DFT results

| Compound | Case | Functional | Remark | Result |
|---|---|---|---|---|
| bare Mo(110) slab | reaction [C5H13O2Si]* + Hf(NMe2)4 → NMe2* + [C5H13O2Si]Hf(NMe2)3* (Hf(NMe2)4 = tetrakis(dimethylamido)hafnium) at a full inhibitor layer of trimethoxy(propyl)silane (bound by Si(nPr)(OMe)3 → SiC5H13O2* + CH2O* + ½ H2; 2.0 per nm²), 1.54 nm² cell | r2SCAN+rVV10 | an unconfirmed saddle | Bader charge of the reacting Mo atom at the transition state 0.26 e; Bader charge of the reacting O atom at the transition state -1.24 e; Bader charge of the reacting Hf atom at the transition state 2.48 e; Bader charge of the reacting N atom at the transition state -1.17 e |
| methylated amorphous SiO2 (a model of SiOCH), with 2.8 Si-CH3 and 1.4 OH per nm², carrying the product of O-H* + Mo(NtBu)2(NMe2)2 → O-Mo(NtBu)2(NMe2)* + HNMe2 | reaction Mo(NtBu)2(NMe2)* + H2 → MoH(NtBu)(NHtBu)(NMe2)*, 1.45 nm² cell | r2SCAN+rVV10 | one patch of a glass that a learned potential made; the reference surface relaxed to a lower form; the slab may have a lower form | Bader charge of the reacting Mo atom at the transition state 2.35 e; Bader charge of the reacting N atom at the transition state -1.20 e |